First-principles data

Compound, Space group, System, Method, Remark, Result
bilayer of H-MoSeTe (Te-Mo-Se from the bottom) on H-MoSeTe (Se-Mo-Te from the bottom) in AbA BcB stacking, -, "sites lettered from the bottom, anions in capitals", HSE06 on r2SCAN+rVV10 geometries, not checked against measurements, computed bandgap 1.65 eV
a-In–Ga–Zn–O with cation ratio In:Ga:Zn = 5:1:3, -, "In atom (bonded to 5 O; 3.84 Å from the defect) at an O vacancy holding one H (charge -1; as H on metal; the missing O was bonded to 4 In; nearest metals In at 1.7 Å, In at 1.8 Å, In at 2.2 Å, In at 2.4 Å and Zn at 3.2 Å)", HSE06 on r2SCAN geometries, "such values missed their lab check, which had only other elements; a learned potential made the glass; it may ionize in a larger cell; metals trap two of the electrons, and in HSE06 such forms are almost never as stable as charge +1", QCC C_Q for In-115 -231 MHz
Co, Fm-3m, "in shear on (111) along [1-10], other stresses relaxed", PBEsol, -, "minimum phonon frequency over q-points commensurate with a small supercell at a shear strain of 12.2% (excluding acoustic modes at Γ, imaginary given as negative) 2.99 THz"
gaseous SeH(OtBu), -, name: (tert-butoxo)hydridoselenium, G0W0@ωB97X-D3(BJ)//ωB97X-D3(BJ), not checked against measurements, "negative of the energy of occupied level 12 relative to vacuum, counted from the highest, degenerate levels grouped 22.1 eV; negative of the energy of occupied level 13 relative to vacuum, counted from the highest, degenerate levels grouped 22.6 eV; negative of the energy of occupied level 14 relative to vacuum, counted from the highest, degenerate levels grouped 22.6 eV; negative of the energy of occupied level 15 relative to vacuum, counted from the highest, degenerate levels grouped 25.3 eV; negative of the energy of occupied level 16 relative to vacuum, counted from the highest, degenerate levels grouped 31.0 eV"
"initially bare Si(111), with adatoms and rest atoms (2×2), after adsorbing 10.4 Br per nm²", -, 1.53 nm² cell, HSE06//r2SCAN+rVV10, "a rebuilt layer, which a real surface needn't reach; r2SCAN+rVV10 missed its lab check on level shifts", "shift of the vacuum level from the unmodified surface, relative to the potential deep in the slab 0.93 eV"
(110)-oriented aluminum with 1.1 × 10¹⁴ chlorine atoms/cm² added to its bare surface, -, "recoil ejection of AlCl from the surface, kick along the outward normal to the group fragment of 1 Al and 1 Cl as a whole, which has 7 Al-Al bonds to the surface and whose Al lies 2.15 Å below the highest atom, 0.90 nm² cell at 0 K", r2SCAN molecular dynamics, not checked against measurements, outward kinetic energy left to the fragment of 1 Al and 1 Cl once it has escaped (estimated after a recoil of 2.704 eV) 0.05 eV; outward kinetic energy left to the fragment of 1 Al and 1 Cl once it has escaped (estimated after a recoil of 2.853 eV) 0.20 eV; outward kinetic energy left to the fragment of 1 Al and 1 Cl once it has escaped (estimated after a recoil of 3.681 eV) 1.04 eV
tetragonal TiO2, P42/mnm, "rutile-type structure, in tension along [001], other stresses relaxed", r2SCAN, this method missed its lab check; in r2SCAN an instability sets in before the peak, tensile σ_ideal (first true-stress peak) 52.2 GPa; ideal strength to Young's modulus ratio 0.129
hexagonal Ti, P63/mmc, "freestanding 3.01 nm (0001) film, 13 atomic layers, 300 K, current along [1-100]", RPBE on rescaled r2SCAN geometries, not checked against measurements; functionals differ widely on its moments, ballistic conductance per unit width at E − EF = -0.2 eV 22.1 G₀/nm; ballistic conductance per unit width at E − EF = -0.1 eV 21.5 G₀/nm; ballistic conductance per unit width at E − EF = +0.1 eV 29.0 G₀/nm; ballistic conductance per unit width at E − EF = +0.2 eV 38.3 G₀/nm
beta-Ga2O3, C2/m, "As on Ga's site, on the Ga site with 6 O neighbours at a mean 2.00 Å, net spin 1 μB at charge +1 and 0 μB at charge 0, in a metastable form at charge +1", DD-r2SCAN, one charge is never the lowest (negative U); the host also self-traps holes; such values missed their lab check, photoluminescence linewidth at 0 K for recombination of a valence-band hole with the defect in charge state 0 0.53 eV
non-defective Al-O bond near the Al2O3-on-Si(001) interface, -, "1.8 Å into the amorphous Al2O3 from interface 1, the upper (001) face of Si against Al2O3, total charge 0, reaction: Al-O + H2O → Al-OH + H-O", HSE06, one path at one site in one model; an end point may not be fully relaxed; not checked against measurements, energy of the final state with respect to the neutral site plus free H2O -0.28 eV
the reaction HI* → H* + I* on Al/Ni-terminated NiAl(110) precovered with 7.5 I per nm², -, 0.94 nm² cell, r2SCAN+rVV10//rev-vdW-DF2, "the same calculation in rev-vdW-DF2 missed its lab check on clean surfaces' barriers; the barrier may be too high, as the path starts above the reactants' lowest state; the layer rearranges into a higher form than its reference, and a lower one may exist", activation energy from the adsorbed reactant 0.67 eV; transition-state energy referenced to the vapor-phase reactant 0.33 eV
Ni at the Σ3(110) twist GB in bcc Mo, -, "substituting for Mo, 1.19 solute atoms per nm²", LAK + Landauer transport, the same calculation in r2SCAN missed its lab check on pure metals' clean boundaries; may not be converged, impurity-induced excess boundary resistance (resistance × area) 0.047 fΩ m²; RA product 0.839 fΩ m²; 1 − T̄ (T̄ = mean electron transmission probability) 48.3 %; ballistic Landauer conductance per unit area 0.5754 ×10¹⁵ S/m²